When MoO2Br2 adsorbed on a full inhibitor layer of butanethiol (bound by BuSH → C4H9S* + ½ H2; 5.9 per nm²) on bare Mo(110) (1.54 nm² cell) is calculated with transition-state theory on rev-vdW-DF2//r²SCAN+rVV10 (remark: not checked against measurements; it binds more strongly between the inhibitors; rates may be too high at low temperature; the adsorbed precursor is ionized, so this holds only at about one per cell; with estimated vibrations), the Arrhenius parameter E_a of molecular desorption at 400 °C is 0.53 eV, the common logarithm of k_des in s⁻¹ for the molecularly adsorbed species leaving intact at 250 °C is 11.8 and the common logarithm of k_des in s⁻¹ for the molecularly adsorbed species leaving intact at 400 °C is 13.0. We ran transition-state theory on rev-vdW-DF2//r²SCAN+rVV10 on Mo(CO)6 adsorbed on a full inhibitor layer of trimethoxy(phenyl)silane (bound by SiPh(OMe)3 → SiC9H13O3* + ½ H2; 1.3 per nm²), less one molecule per cell, on clean tungsten (110) surface (cell footprint 1.48 nm²) (remark: not checked against measurements; the adsorbed molecule has taken so much charge that it has all but reacted; with estimated vibrations) and found that its Arrhenius parameter E_a of molecular desorption at 250 °C is 4.61 eV, its common logarithm of k_des in s⁻¹ for the molecularly adsorbed species leaving intact at 150 °C is -35.5, its common logarithm of k_des in s⁻¹ for the molecularly adsorbed species leaving intact at 250 °C is -24.9 and its common logarithm of k_des in s⁻¹ for the molecularly adsorbed species leaving intact at 350 °C is -17.8. We ran transition-state theory on optB88-vdW//r²SCAN+rVV10 on bis(acetylacetonato)dioxomolybdenum adsorbed on a full inhibitor layer of (dimethylamino)trimethylsilane (bound by SiMe3(NMe2) + H* → SiC3H9* + C2H7N; 2.7 per nm²) on amorphous Al2O3 surface bearing 7.2 OH groups per nm² (cell footprint 1.11 nm²) (remark: not checked against measurements; one patch of a glass that a learned potential made; the slab has a lower form; with estimated vibrations) and found that its Arrhenius parameter E_a of molecular desorption at 250 °C is 1.06 eV, its common logarithm of k_des in s⁻¹ for the molecularly adsorbed species leaving intact at 150 °C is 5.9, its common logarithm of k_des in s⁻¹ for the molecularly adsorbed species leaving intact at 250 °C is 8.4 and its common logarithm of k_des in s⁻¹ for the molecularly adsorbed species leaving intact at 350 °C is 10.0. When MoO2Cl2 adsorbed on a full inhibitor layer of butylphosphonic acid (bound by BuPO3H2 + OH* → PC4H10O3* + H2O; 1.4 per nm²) on native oxide of tungsten, modeled as amorphous WO3 with 4.1 OH per nm² (cell footprint 1.46 nm²) is calculated with transition-state theory on r²SCAN+rVV10 (remark: not checked against measurements; one patch of a glass that a learned potential made; with estimated vibrations), the Arrhenius parameter E_a of molecular desorption at 400 °C is 0.70 eV, the log10 of the desorption prefactor of the molecularly adsorbed species in s⁻¹ at 400 °C is 18.0, the common logarithm of k_des in s⁻¹ for the molecularly adsorbed species leaving intact at 250 °C is 11.2 and the common logarithm of k_des in s⁻¹ for the molecularly adsorbed species leaving intact at 400 °C is 12.8.